DFT results

Within r2SCAN, Au3Sn2Ge3As6 in I-43m is found to have a mean atomic volume of 23 Å³/atom.

Within r2SCAN, L12 Co3Pt(221) is found to have a surface formation energy of 2.3 J m-2.

The (0001) face of strontium nickel arsenide (SrNi2As) in R-3m (ISPIN = 1) was studied in PBEsol, where its work function φ equals 2.5 eV.

Within r2SCAN, Cu3Ge18O32 in Cm is found to have a formation energy per atom of -1.6 eV per atom.

Within r2SCAN, WTc3 intermetallic in P42/mmc is found to have a magnetic moment of 0.0 Bohr magnetons per atom.

AgHg2AlSe4 in I-42m was studied in HSE06+D3, where its magnetic moment equals 0.0 Bohr magnetons per atom.

Within Meep, on r2SCAN, Re5Al3 intermetallic in P4/nmm is found to have a wire-grid extinction ratio (ER) at λ = 248 nm of 34.0 dB and a transmission of the wire grid at 248 nm of 50 %.

Within r2SCAN, Zr6CoSn2 in P-62m is found to have a shear elastic modulus of 58 GPa and a Young's modulus (Y) of 149 GPa.

BeAlAsTe in R3m was studied in r2SCAN, where its formation energy with respect to competing phases equals 18 meV per atom.

Within r2SCAN, tantalum ruthenium carbide (Ta4Ru2C) in Fd-3m is found to have a formation energy per atom of -0.5 eV per atom.

Within r2SCAN, the (110) face of Ag6O8(SO4) in F-43m is found to have a work function φ of 6.3 eV.

Hg2Se5 in C2 (temperature: 600, bands: hse06, carriers: electrons, doping: 19) was studied in strained cells' stresses (r2SCAN+rVV10), where its AMSET input longitudinal modulus equals 41 GPa.

The (301) face of bismuth indium telluride (BiInTe) in Pnma was studied in r2SCAN+rVV10 (remark: perhaps lowered by a distortion), where its surface formation energy equals 0.5 J m-2.

Within HSE06, CaB4O7 in Pmn21 (temperature: 300) is found to have a lattice thermal conductivity along the most conductive direction at 300 K from the Boltzmann transport equation with HSE06 of 9.90 W/m·K, a mean lattice contribution to the thermal conductivity at 300 K with all elements monoisotopic (Boltzmann equation, HSE06) of 8.78 W/m·K, a four-phonon scattering rate normalized to the total rate for heat-carrying phonons at 300 K (BTE at the HSE06 level) of 8.0 %, a cutoff MFP giving half of the total lattice thermal conductivity at 300 K by the BTE with the HSE06 hybrid functional of 10.0 nm, a HSE06 lattice thermal conductivity in the a direction at 300 K from the phonon BTE of 5.82 W/m·K and a b-axis lattice thermal conductivity at 300 K (HSE06, phonon BTE) of 9.83 W/m·K.

BiMgSiS4 in P4/nnc was studied in r2SCAN, where its magnetic moment equals 0.0 Bohr magnetons per atom.

PaMn2 in P63/mmc was studied in r2SCAN, where its formation energy per atom equals 0.0 eV per atom.

KHf2SbS6 in C2/m (temperature: 600, bands: hse06, carriers: electrons, doping: 21) was studied in AMSET (r2SCAN's bands fitted to HSE06's, with spin-orbit coupling), where its S (n = 10²¹ cm⁻³, T = 600 K, AMSET) equals -175 uV/K, its (S²σ)_max (n-type, T = 600 K, AMSET) equals 24.1 μW/(cm K²), its maximum n-type power factor along the best axis at 600 K (AMSET) equals 36.7 μW/(cm K²), its AMSET peak σS² along the most favourable axis divided by σS² along the least favourable axis at equal n-type doping and 600 K equals 15.1 and its zT_max (n-type, 600 K, assumed κ_lat) equals 0.84.

Within Boltzmann equation in r2SCAN+rVV10, WBSe3 in P-3m1 (temperature: 300) is found to have an isotropically averaged lattice contribution to the thermal conductivity at 300 K (vdW-corrected r2SCAN) of 48.2 W/m·K, a lowest principal lattice thermal conductivity at 300 K from the phonon Boltzmann equation with r2SCAN force constants of 0.99 W/m·K, a highest-to-lowest directional ratio of lattice thermal conductivity κ_l at 300 K obtained by solving the BTE with r2SCAN force constants of 72.75, a ⟨Γ/ω⟩ (phonon BTE, r2SCAN, 300 K) of 0.20 % and a Wigner coherence term as a fraction of the total lattice thermal conductivity at 300 K (r2SCAN, Boltzmann transport) of 0.18 %.

ordered CdTe0.75S0.25 in Pmm2 was studied in r2SCAN+rVV10, where its aa component of the lattice thermal conductivity tensor at 300 K (BTE with r2SCAN force constants) equals 3.64 W/m·K, its component of the lattice thermal conductivity tensor along b at 300 K (DFT-r2SCAN, BTE) equals 3.05 W/m·K, its lattice thermal conductivity along [001] at 300 K obtained by solving the BTE with r2SCAN force constants equals 3.03 W/m·K, its Λ_50 at 300 K (phonon BTE, r2SCAN) equals 131.7 nm, its average lattice thermal conductivity κ_L at 300 K without isotope scattering (Boltzmann transport equation, r2SCAN) equals 3.27 W/m·K and its r2SCAN BTE 4ph share of heat-carrying phonon scattering at T = 300 K equals 28.2 %.

Measurements on CdAl2S4 (I-4) find a band gap of 4.2 eV (tetragonal, approximate). defect chalcopyrite CdAl2S4 in I-4 was studied in G0W0 with spin-orbit coupling, where its calculated VBM–CBM gap equals 4.7 eV.

Within r2SCAN, BaTiO(BO3)F in P63 is found to have a magnetic moment of 0.0 Bohr magnetons per atom.

Si2Te in Cmcm was studied in r2SCAN+D4, where its formation energy per atom equals 0.0 eV per atom.

Within phonons alone in r2SCAN, at 300 K, NbCuGa2 intermetallic in P4/mmm (spin-orbit: if heavy) is found to have a phonon-limited electrical resistivity at 300 K of 8.33 μΩ-cm and an electron MFP at 300 K (r²SCAN, incl. SOC correction if any) of 21.4 nm.

PdBe5 in F-43m was studied in r2SCAN, where its shear elastic modulus equals 142 GPa and its Young's modulus (Y) equals 325 GPa.